First-principles data

| Compound | Symmetry | System | observed | Theory | Remark | Result |
|---|---|---|---|---|---|---|
| MoFr2OI5 | I4mm, no. 107 | [110] axis strained uniaxially by -1.5% | - | r2SCANh | not the ground state | max. atomic spin moment ms 0.474 μ_B; energy relative to the unstrained structure 0.291 meV per atom; σ (uniaxial, tension positive) -0.142 GPa |
| FeMnLa2O6 | R-3, no. 148 | - | - | HSE06 hybrid DFT | - | max. atomic spin moment ms 3.507 μ_B |
| PtCoF6 | R-3, no. 148 | 3 GPa | - | vdW-DF-cx | - | max. atomic spin moment ms 2.637 μ_B |
| HgMn3S3Te | Pmm2, no. 25 | - | - | HLE17 | not the ground state | max. atomic spin moment ms 4.562 μ_B |
| EuOH | R-3m, no. 166 | - | - | DFT (PBEsol) | - | max. atomic spin moment ms 6.088 μ_B |
| FeLiF6 | R-3, no. 148 | - | - | HSE06 hybrid DFT | doubtful: two programs disagree under PBEsol | max. atomic spin moment ms 2.596 μ_B |
| VRb2F4 | I4/mmm, no. 139 | (001) biaxial strain, ε = -1% | - | WC | - | max. atomic spin moment ms 2.660 μ_B |
| FeLa2KO6 | R-3, no. 148 | - | - | PBEsol+SOC | - | max. atomic spin moment ms 2.316 μ_B; largest magnitude of the atomic orbital moment μL 0.007 μ_B |
| OsCeNaH6 | F-43m, no. 216 | 8 GPa | - | DFT-LDA | - | max. atomic spin moment ms 0.863 μ_B |
| Ta2MnO6 | C2/m, no. 12 | at the lattice parameters of MnV2O6 | - | r2SCAN50 | - | max. atomic spin moment ms 4.640 μ_B |
| rhombohedral FeBiO3 | - | under biaxial strain of +2% in the (10-10) plane, other dimensions fixed | unstrained FeBiO3 (perovskite, R3c): ordered moment 3.7 μB (for Fe, neutron diffraction) | AM05 | - | max. atomic spin moment ms 3.678 μ_B |
| VSeBr | P2_1/m, no. 11 | 2 GPa | - | rVV10 | doubtful: it relaxed to a cell whose proportions differ from the given one's by over 8% | max. atomic spin moment ms 0.104 μ_B |